DFT results

Crystal & System & Theory & Mean length of the stretching bonds [Å] \\
\hline
α-cristobalite SiO$_{2}$(101) with a single-silanol density of 4.9 nm⁻² & band of the Si-O stretch of OH bonded to Si (mixed with the bend of OH bonded to Si; motion of the slab's own bonds; the lower in wavenumber of 2 such; one mode per cell) at the reacting site before the step Ga-O-H* + HfCl4 → Ga-O-HfCl3* + HCl (earlier: GaMe3 binds at O-H and loses Me as CH4, then H2O replaces the grafted group's Me with OH, releasing CH4 (twice)), 1.6 nm² supercell & rev-vdW-DF2 & 1.643 \\